Relaxed structures from a DFT study of these cases:
- the reaction C8H17S* → C8H17* + S* at a full inhibitor layer of 1-octanethiol (bound by OctSH → C8H17S* + ½ H2; 6.1 per nm²) on bare W(110)
- the reaction C8H17S* → C8H16 + SH* at a full inhibitor layer of 1-octanethiol (bound by OctSH → C8H17S* + ½ H2; 6.1 per nm²) on bare W(110)

They can include metastable forms and reference structures, such as a clean host or a free molecule. Learned potentials proposed many of the starting structures, and made any amorphous part.

A slab (C72H153S9W84), relaxed in r2SCAN+rVV10 with the first 42 atoms held:
318
Lattice="12.9382 0 0 -5.9863 11.47 0 0 0 35" pbc="T T F"
W 3.862 0.273 6
W 11.586 0.819 6
W 6.373 1.365 6
W 1.159 1.912 6
W 8.883 2.458 6
W 3.669 3.004 6
W -1.545 3.55 6
W 6.179 4.096 6
W 0.965 4.643 6
W 8.69 5.189 6
W 3.476 5.735 6
W -1.738 6.281 6
W 5.986 6.827 6
W 0.772 7.374 6
W 8.497 7.92 6
W 3.283 8.466 6
W -1.931 9.012 6
W 5.793 9.558 6
W 0.579 10.104 6
W -4.635 10.651 6
W 3.09 11.197 6
W 0 0 8.235
W 7.724 0.546 8.235
W 2.51 1.092 8.235
W 10.235 1.639 8.235
W 5.021 2.185 8.235
W -0.193 2.731 8.235
W 7.531 3.277 8.235
W 2.317 3.823 8.235
W 10.042 4.37 8.235
W 4.828 4.916 8.235
W -0.386 5.462 8.235
W 7.338 6.008 8.235
W 2.124 6.554 8.235
W -3.09 7.101 8.235
W 4.635 7.647 8.235
W -0.579 8.193 8.235
W 7.145 8.739 8.235
W 1.931 9.285 8.235
W -3.283 9.832 8.235
W 4.441 10.378 8.235
W -0.772 10.924 8.235
W 3.857 0.272 10.477
W 11.589 0.823 10.472
W 6.373 1.361 10.476
W 1.158 1.918 10.464
W 8.878 2.467 10.464
W 3.679 3.004 10.466
W -1.538 3.553 10.463
W 6.175 4.095 10.478
W 0.968 4.646 10.473
W 8.69 5.184 10.476
W 3.475 5.742 10.464
W -1.743 6.29 10.465
W 5.997 6.826 10.465
W 0.779 7.376 10.464
W 8.492 7.918 10.477
W 3.285 8.47 10.471
W -1.931 9.007 10.476
W 5.793 9.565 10.464
W 0.574 10.114 10.464
W -4.624 10.65 10.466
W 3.096 11.2 10.463
W -0.007 0.011 12.642
W 10.247 1.639 12.641
W -0.19 2.736 12.642
W 2.31 3.835 12.642
W -0.373 5.463 12.642
W 2.128 6.561 12.642
W 4.628 7.658 12.641
W 1.943 9.286 12.64
W 4.444 10.384 12.642
W 7.735 0.551 12.668
W 2.508 1.103 12.669
W 5.021 2.197 12.675
W 7.543 3.281 12.665
W 10.052 4.375 12.669
W 4.825 4.928 12.67
W 7.339 6.02 12.674
W -3.078 7.105 12.666
W -0.568 8.198 12.669
W 7.142 8.751 12.669
W -3.283 9.844 12.673
W -0.762 10.928 12.665
S 11.317 0.381 14.477
S 0.695 4.202 14.477
S 3.019 8.038 14.476
S 6.341 0.403 14.657
S 5.316 3.63 14.671
S 8.658 4.226 14.657
S 7.635 7.454 14.669
S -1.962 8.048 14.658
S -2.986 11.276 14.669
H 9.342 2.141 15.725
H 3.135 3.292 15.718
H -1.277 5.962 15.727
H 5.454 7.115 15.718
H 1.04 9.788 15.724
H -5.166 10.937 15.717
H 1.377 7.046 15.942
H 4.267 1.957 16.007
H 0.585 2.301 15.96
H 7.641 2.553 16.019
C 8.661 2.948 16.006
C 4.161 3.045 16.003
H -0.944 3.217 15.95
C 0.144 3.301 16.029
H 6.586 5.78 16.006
H 2.907 6.131 15.952
H -2.977 6.374 16.02
C -1.958 6.769 16.007
C 6.48 6.869 16.002
C 2.466 7.13 16.023
H -4.034 9.602 16.006
H 5.221 9.951 15.96
H -0.661 10.2 16.019
C 0.359 10.595 16.005
C -4.14 10.69 16.002
H 3.692 10.866 15.95
C 4.781 10.95 16.029
C 11.208 0.229 17.273
H 12.297 0.348 17.263
H 6.209 0.787 17.348
H 10.793 1.243 17.257
C 4.597 3.65 17.326
C 9.011 3.626 17.319
C 0.585 4.05 17.273
H 1.675 4.169 17.262
H 8.525 4.61 17.349
H 0.171 5.065 17.257
C -1.609 7.448 17.319
C 6.917 7.473 17.325
C 2.905 7.876 17.27
H 3.994 7.994 17.262
H -2.096 8.432 17.349
H 2.491 8.891 17.255
C -3.703 11.295 17.325
C 0.709 11.273 17.318
H 7.773 0.008 17.358
H 1.978 0.878 17.374
H 5.695 3.662 17.363
H 10.089 3.831 17.358
H 4.291 4.702 17.376
H 8.014 7.485 17.362
H -0.531 7.654 17.36
H 6.611 8.526 17.375
H -2.606 11.306 17.362
H 9.015 1.833 18.536
H 4.446 1.857 18.505
H 7.492 2.69 18.518
H 2.991 2.826 18.525
C 4.085 2.893 18.547
H -1.605 5.656 18.538
H 6.764 5.681 18.504
H -3.128 6.512 18.518
H 5.31 6.65 18.524
C 6.404 6.717 18.546
H -3.858 9.504 18.504
H 0.711 9.48 18.536
H -0.811 10.338 18.517
H -5.312 10.474 18.523
C -4.217 10.54 18.546
H 0.568 2.324 18.565
C 8.579 2.839 18.551
H -0.932 3.223 18.562
C 0.16 3.343 18.556
H 2.884 6.148 18.559
C -2.041 6.661 18.552
H 1.385 7.048 18.556
C 2.476 7.167 18.551
H 5.204 9.972 18.564
C 0.276 10.487 18.55
H 3.704 10.87 18.561
C 4.795 10.991 18.556
C 11.217 0.251 19.821
H 12.308 0.369 19.819
H 6.234 0.742 19.833
H 10.809 1.269 19.816
C 8.959 3.545 19.846
H 5.629 3.635 19.845
C 0.596 4.074 19.821
H 1.687 4.192 19.819
H 8.551 4.565 19.833
H 0.189 5.092 19.816
C -1.662 7.368 19.846
C 6.853 7.362 19.849
H 7.947 7.458 19.845
C 2.912 7.896 19.817
H 4.003 8.014 19.815
H -2.072 8.388 19.833
H 2.505 8.915 19.813
C -3.769 11.186 19.849
C 0.656 11.192 19.845
H -2.674 11.282 19.845
H 1.835 0.745 19.894
C 4.535 3.539 19.85
H 10.05 3.668 19.885
H 4.152 4.567 19.896
H -0.572 7.493 19.885
H 6.471 8.391 19.895
H 1.747 11.315 19.884
H 4.507 1.764 21.07
H 8.872 1.798 21.103
H 0.569 2.338 21.094
H 3.009 2.665 21.094
H 7.394 2.731 21.079
C 4.1 2.784 21.098
C 8.487 2.826 21.101
H -0.927 3.24 21.092
C 0.164 3.359 21.095
H -1.749 5.621 21.104
H 6.823 5.588 21.07
H 2.885 6.16 21.089
H 5.326 6.49 21.093
H -3.227 6.554 21.08
C -2.134 6.65 21.102
C 6.417 6.608 21.097
H 1.389 7.062 21.088
C 2.48 7.181 21.09
H -3.797 9.412 21.07
H 0.568 9.445 21.102
H 5.204 9.985 21.093
H -5.295 10.313 21.093
C -4.204 10.431 21.097
H -0.91 10.379 21.079
C 0.184 10.473 21.101
H 3.707 10.886 21.091
C 4.799 11.006 21.094
C 11.21 0.244 22.373
H 12.302 0.361 22.383
H 1.808 0.668 22.408
H 6.211 0.732 22.384
H 10.804 1.264 22.381
C 4.53 3.469 22.388
C 8.91 3.527 22.385
H 5.621 3.587 22.392
H 10.004 3.623 22.403
C 0.59 4.068 22.374
H 1.681 4.184 22.383
H 4.126 4.49 22.408
H 8.527 4.556 22.385
H 0.184 5.088 22.381
C -1.711 7.35 22.386
C 6.847 7.293 22.387
H -0.617 7.446 22.404
H 7.938 7.41 22.392
C 2.906 7.89 22.369
H 3.997 8.007 22.379
H 6.443 8.314 22.408
H -2.094 8.379 22.385
H 2.499 8.909 22.377
C -3.774 11.116 22.387
H -2.683 11.235 22.391
C 0.607 11.173 22.385
H 1.702 11.269 22.403
H 4.49 1.708 23.619
H 8.836 1.786 23.642
H 0.55 2.315 23.615
H 3.003 2.62 23.637
C 4.093 2.729 23.645
H 7.355 2.71 23.623
C 8.447 2.811 23.647
H -0.944 3.216 23.613
C 0.146 3.334 23.633
H 6.806 5.531 23.618
H -1.785 5.609 23.642
H 2.867 6.136 23.61
H 5.319 6.445 23.636
H -3.265 6.533 23.624
C -2.174 6.634 23.648
C 6.41 6.553 23.644
H 1.372 7.036 23.608
C 2.462 7.155 23.628
H -3.813 9.355 23.618
H 0.532 9.432 23.641
H 5.185 9.961 23.614
H -5.301 10.268 23.636
C -4.211 10.377 23.644
H -0.948 10.357 23.622
C 0.143 10.457 23.646
H 3.69 10.861 23.612
C 4.78 10.98 23.632
C 11.185 0.208 24.918
C 4.532 3.421 24.928
C 8.87 3.517 24.927
C 0.564 4.031 24.919
C 6.849 7.244 24.928
C -1.75 7.34 24.928
C 2.88 7.853 24.915
C -3.771 11.069 24.927
C 0.567 11.163 24.927
H 12.272 0.306 24.976
H 1.818 0.616 24.981
H 6.138 0.704 24.977
H 10.762 1.214 24.975
H 5.622 3.497 24.983
H 9.959 3.613 24.982
H 1.651 4.129 24.977
H 4.135 4.439 24.982
H 8.454 4.528 24.977
H 0.142 5.038 24.976
H 7.939 7.32 24.983
H -0.662 7.436 24.983
H 3.967 7.951 24.973
H 6.453 8.263 24.981
H -2.166 8.35 24.978
H 2.457 8.859 24.972
H -2.681 11.145 24.982
H 1.656 11.258 24.982
H 4.19 2.882 25.814
H 8.538 2.975 25.815
H 0.231 3.48 25.801
H 6.506 6.705 25.813
H -2.082 6.797 25.816
H 2.547 7.3 25.796
H -4.114 10.53 25.813
H 0.234 10.621 25.814
H 4.866 11.126 25.8

A slab (C64H137S9W84), relaxed in r2SCAN+rVV10 with the first 42 atoms held:
294
Lattice="12.9382 0 0 -5.9863 11.47 0 0 0 35" pbc="T T F"
W 3.862 0.273 6
W 11.586 0.819 6
W 6.373 1.365 6
W 1.159 1.912 6
W 8.883 2.458 6
W 3.669 3.004 6
W -1.545 3.55 6
W 6.179 4.096 6
W 0.965 4.643 6
W 8.69 5.189 6
W 3.476 5.735 6
W -1.738 6.281 6
W 5.986 6.827 6
W 0.772 7.374 6
W 8.497 7.92 6
W 3.283 8.466 6
W -1.931 9.012 6
W 5.793 9.558 6
W 0.579 10.104 6
W -4.635 10.651 6
W 3.09 11.197 6
W 0 0 8.235
W 7.724 0.546 8.235
W 2.51 1.092 8.235
W 10.235 1.639 8.235
W 5.021 2.185 8.235
W -0.193 2.731 8.235
W 7.531 3.277 8.235
W 2.317 3.823 8.235
W 10.042 4.37 8.235
W 4.828 4.916 8.235
W -0.386 5.462 8.235
W 7.338 6.008 8.235
W 2.124 6.554 8.235
W -3.09 7.101 8.235
W 4.635 7.647 8.235
W -0.579 8.193 8.235
W 7.145 8.739 8.235
W 1.931 9.285 8.235
W -3.283 9.832 8.235
W 4.441 10.378 8.235
W -0.772 10.924 8.235
W 3.86 0.271 10.487
W 11.592 0.826 10.471
W 6.376 1.357 10.495
W 1.154 1.925 10.452
W 8.882 2.466 10.476
W 3.682 3.008 10.46
W -1.539 3.556 10.461
W 6.178 4.09 10.474
W 0.968 4.654 10.465
W 8.692 5.179 10.48
W 3.473 5.748 10.46
W -1.746 6.294 10.473
W 5.994 6.825 10.451
W 0.774 7.381 10.465
W 8.493 7.913 10.474
W 3.283 8.47 10.469
W -1.923 9.019 10.498
W 5.795 9.569 10.466
W 0.581 10.113 10.461
W -4.62 10.651 10.469
W 3.097 11.199 10.462
W 2.506 1.144 12.642
W 10.268 1.639 12.645
W -0.176 2.74 12.626
W 2.321 3.852 12.638
W -0.372 5.464 12.639
W 7.322 6.016 12.631
W 2.124 6.569 12.641
W 4.634 7.659 12.638
W 1.926 9.287 12.638
W 4.437 10.382 12.634
W -0.001 0.038 12.68
W 7.753 0.549 12.664
W 5.028 2.233 12.652
W 7.548 3.284 12.731
W 10.062 4.363 12.672
W 4.829 4.941 12.669
W -3.086 7.096 12.71
W -0.578 8.194 12.68
W 7.136 8.73 12.661
W -3.282 9.827 12.67
W -0.763 10.951 12.765
H -5.044 10.113 13.704
S -2.628 11.303 14.44
S 11.329 0.343 14.485
S 0.729 4.204 14.466
S 3.039 8.03 14.469
S 5.446 3.633 14.631
S 7.74 7.368 14.611
S 6.498 0.349 14.722
S 8.772 4.146 14.718
S -1.91 8.03 14.7
H 9.677 2.098 15.72
H -1.097 5.979 15.743
H 1.216 9.702 15.733
H 3.339 3.196 15.757
H 5.657 6.964 15.776
H 5.225 9.785 15.788
H 0.667 2.247 15.876
H 2.94 6.07 15.879
H 4.501 1.867 15.957
H 7.949 2.336 16.04
C 8.924 2.831 16.016
C 4.377 2.951 15.996
H -0.853 3.175 15.967
C 0.238 3.246 16.001
H 6.849 5.674 16.039
H -2.826 6.259 16.014
C -1.84 6.731 16.021
C 6.702 6.757 16.022
H 1.431 7.016 15.961
C 2.523 7.074 16.003
C 0.551 10.514 16.036
C 4.908 10.81 16.001
H -0.471 10.126 16.069
H 3.816 10.842 16.058
H 1.828 4.049 17.204
H 4.115 7.837 17.227
H 6.66 11.277 17.152
C 5.572 11.385 17.238
H 11.358 0.992 17.292
C 4.859 3.511 17.32
H 5.957 3.48 17.34
C 9.233 3.513 17.338
C 0.738 3.944 17.252
H 10.274 3.858 17.346
H 0.339 4.964 17.287
C -1.557 7.413 17.349
C 7.176 7.402 17.312
H 8.273 7.395 17.33
C 3.022 7.763 17.26
H 6.884 8.46 17.333
H 2.649 8.793 17.287
H 6.488 0.703 17.387
H 8.623 4.423 17.416
H 4.59 4.573 17.399
H -0.506 7.726 17.389
H -2.144 8.339 17.402
C 0.933 11.165 17.355
H 2.02 11.31 17.405
H 4.649 1.697 18.458
H 9.544 1.72 18.515
H 0.765 2.182 18.494
H 7.905 2.333 18.547
H 3.234 2.726 18.516
C 4.33 2.745 18.528
C 0.35 3.198 18.525
H -1.345 5.608 18.53
H 6.991 5.637 18.526
H 2.989 6.009 18.515
H -2.956 6.284 18.532
H 5.566 6.649 18.548
H 1.501 6.93 18.541
C 2.594 7.034 18.53
H 5.281 9.64 18.477
H -0.645 10.32 18.542
C 5.075 10.716 18.517
C 8.957 2.646 18.56
H -0.741 3.075 18.554
C -1.894 6.557 18.565
C 6.662 6.685 18.556
H 0.824 9.369 18.564
C 0.449 10.4 18.581
H 3.981 10.806 18.567
H 11.496 0.921 19.796
C 4.822 3.348 19.837
H 5.921 3.39 19.823
C 0.81 3.901 19.796
H 1.9 4.024 19.776
H 0.401 4.919 19.819
C 7.143 7.328 19.85
H 8.239 7.394 19.835
C 3.049 7.735 19.805
H 4.141 7.836 19.797
H 2.657 8.76 19.819
H 6.772 11.176 19.765
C 5.682 11.307 19.783
H 6.512 0.649 19.866
C 9.253 3.38 19.86
H 10.314 3.659 19.888
H 8.7 4.33 19.867
H 4.49 4.393 19.899
C -1.589 7.275 19.873
H -0.52 7.525 19.907
H -2.117 8.239 19.886
H 6.784 8.364 19.898
C 0.87 11.076 19.878
H 1.966 11.132 19.919
H 4.727 1.566 21.047
H 0.821 2.148 21.047
H 9.431 1.624 21.095
H 7.833 2.339 21.095
H 3.268 2.536 21.088
C 4.364 2.602 21.082
C 8.902 2.587 21.11
H -0.686 3.035 21.075
C 0.405 3.164 21.065
H -1.447 5.51 21.098
H 7.086 5.549 21.06
H 3.017 5.985 21.058
H -3.033 6.245 21.095
C -1.961 6.48 21.116
H 5.604 6.476 21.091
C 6.698 6.576 21.096
H 1.524 6.897 21.073
C 2.617 7.008 21.071
H 0.666 9.336 21.13
H 5.294 9.612 21.054
H -0.746 10.371 21.116
C 0.352 10.388 21.133
C 5.112 10.693 21.055
H 4.019 10.806 21.052
H 11.474 0.911 22.339
C 0.836 3.868 22.345
H 1.927 3.994 22.345
H 6.765 11.182 22.348
C 5.673 11.298 22.335
H 6.509 0.637 22.416
C 4.839 3.266 22.368
H 5.936 3.332 22.36
C 9.233 3.326 22.399
H 10.305 3.56 22.42
H 4.483 4.306 22.389
H 8.72 4.297 22.402
H 0.423 4.885 22.36
C -1.623 7.205 22.411
C 7.137 7.237 22.395
H 8.23 7.338 22.404
H -0.55 7.438 22.427
C 3.054 7.702 22.355
H 4.146 7.806 22.36
H -2.136 8.177 22.431
H 6.744 8.262 22.434
H 2.659 8.726 22.373
C 0.833 11.054 22.414
H 1.932 11.074 22.422
H 4.744 1.52 23.618
H 9.355 1.574 23.635
H 0.827 2.115 23.59
H 7.783 2.335 23.634
H 3.289 2.49 23.636
C 4.383 2.555 23.634
H -0.679 2.998 23.592
C 0.41 3.129 23.607
H -1.481 5.443 23.631
H 7.084 5.455 23.595
H 3.011 5.941 23.584
H -3.059 6.189 23.646
H 5.595 6.368 23.612
C 6.686 6.476 23.636
H 1.52 6.851 23.595
C 2.612 6.962 23.61
H 5.279 9.602 23.594
C 5.082 10.68 23.595
H 3.99 10.777 23.564
C 8.858 2.551 23.654
C -1.986 6.415 23.661
H 0.64 9.322 23.667
H -0.763 10.364 23.678
C 0.333 10.374 23.681
H 11.381 0.899 24.92
C 4.86 3.25 24.903
H 5.952 3.3 24.936
C 9.209 3.282 24.943
C 0.823 3.838 24.889
H 1.908 3.954 24.943
H 4.488 4.278 24.949
H 0.385 4.838 24.944
C -1.629 7.141 24.95
C 7.111 7.144 24.936
C 3.04 7.649 24.899
H 6.703 11.188 24.942
C 5.617 11.299 24.877
H 6.483 0.607 25.02
H 10.283 3.48 25.003
H 8.698 4.248 25.001
H 8.199 7.226 24.998
H -0.555 7.34 25.004
H 4.129 7.727 24.961
H -2.141 8.105 25.012
H 6.703 8.156 25.009
H 2.637 8.663 24.957
C 0.84 11.041 24.953
H 1.934 11.062 24.976
H 4.521 2.732 25.801
H 8.926 2.701 25.823
H 0.503 3.284 25.774
H -1.905 6.558 25.831
H 6.768 6.583 25.808
H 2.695 7.101 25.779
H 0.497 10.517 25.848
H 5.18 10.832 25.762
